Calculated properties

## C in Fd-3m, Nb on C's site, net spin 0 μB at charge +1 and 1 μB at charge 0
DFT (r2SCAN) results
remark: such values missed their lab check
luminescence band width at 0 K for capture of an electron by the defect with charge +1: 0.17 eV

## monoclinic gallium sesquioxide, vacancy–titanium complex (Va_{O}–Ti_{Ga}), 6 O around the Ga site (mean 2.00 Å) and 4 Ga around the O site (mean 2.01 Å), M = 0 μ_B for charge +3, 1 μ_B for charge +2
DD-r2SCAN results
remark: one charge is never the lowest (negative U); the pair isn't bound at some charges; such values missed their lab check
luminescence band width at 0 K for capture of an electron by the defect with charge +3: 0.62 eV

## cubic boron monoarsenide in F4̄3m, no. 216, copper-on-boron substitution, spin magnetic moments of 1 and 0 μB in charge states -1 and -2, respectively
DD-r2SCAN results
remark: such values missed their lab check
luminescence band width at 0 K for capture of an electron by the defect with charge -1: 0.12 eV
free-to-bound emission linewidth at 0 K (hole capture in charge state -2): 0.12 eV

## monoclinic hafnium(IV) oxide, vacancy–sulfur complex (Va_{O}–S_{O}), 3-fold Hf-coordinated O site (mean distance 2.08 Å) and 3-fold Hf-coordinated O site (mean distance 2.08 Å), total magnetic moment 0 μB for q = 0 and 1 μB for q = -1, metastable configuration for q = 0
DD-r2SCAN results
remark: one charge is never the lowest (negative U); the host also self-traps holes; such values missed their lab check
free-to-bound emission linewidth at 0 K (hole capture in charge state -1): 0.47 eV

## Si (elemental silicon), nitrogen–bismuth complex (Nᵢ–Bi_{Si}), spin magnetic moments of 1 and 0 μB in charge states +1 and 0, respectively
DD-r2SCAN results
remark: such values missed their lab check
luminescence band width at 0 K for capture of an electron by the defect with charge +1: 0.15 eV

## GaN (gallium mononitride), vacancy–zinc complex (Va_{Ga}–Zn_{Ga}), spin magnetic moments of 3 and 2 μB in charge states -1 and -2, respectively
HISS results
remark: the spin is unsure; the pair isn't bound at some charges; such values missed their lab check
luminescence band width at 0 K for capture of an electron by the defect with charge -1: 0.44 eV
free-to-bound emission linewidth at 0 K (hole capture in charge state -2): 0.41 eV

## CdTe (cadmium(II) telluride), zirconium-on-cadmium substitution, spin magnetic moments of 0 and 1 μB in charge states +2 and +1, respectively
HISS results
remark: such values missed their lab check
luminescence band width at 0 K for capture of an electron by the defect with charge +2: 0.16 eV
free-to-bound emission linewidth at 0 K (hole capture in charge state +1): 0.15 eV

## 4H-carborundum, chlorine–arsenic complex (Cl_{C}–As_{Si}), Si at the h site, C at the k site, total moment 0 μB for q = +2 and 1 μB for q = +1, metastable geometry for q = +1
hybrid DFT (HSE06) results
remark: such values missed their lab check
luminescence band width at 0 K for capture of an electron by the defect with charge +2: 0.26 eV
free-to-bound emission linewidth at 0 K (hole capture in charge state +1): 0.46 eV

## hexagonal La2O3 in P-3m1, C on O's site, net spin 0 μB at charge +4 and 1 μB at charge +3, in a metastable form at charge +3
DD-r2SCAN results
remark: it has rearranged away from the named sites; one charge is never the lowest (negative U); such values missed their lab check
luminescence band width at 0 K for capture of an electron by the defect with charge +4: 0.45 eV

## AlN (aluminium nitride), hafnium-on-aluminum substitution, spin magnetic moments of 0 and 1 μB in charge states +1 and 0, respectively
DFT (r2SCAN) results
remark: such values missed their lab check
free-to-bound emission linewidth at 0 K (hole capture in charge state 0): 0.57 eV

## c-boron nitride, vacant nitrogen site, spin magnetic moments of 0 and 1 μB in charge states +3 and +2, respectively
DD-r2SCAN results
remark: such values missed their lab check
luminescence band width at 0 K for capture of an electron by the defect with charge +3: 0.71 eV

## cubic yttrium sesquioxide in Ia3̄, no. 206, silicon-on-yttrium substitution, Y site surrounded by 6 O atoms averaging 2.28 Å away, m_tot(q = -1) = 0 μB, m_tot(q = -2) = 1 μB, q = -2 not in its ground-state configuration
DFT (r2SCAN) results
remark: it has rearranged away from the named sites; one charge would lose its carrier to a band; the host also self-traps holes; such values missed their lab check
free-to-bound emission linewidth at 0 K (hole capture in charge state -2): 0.53 eV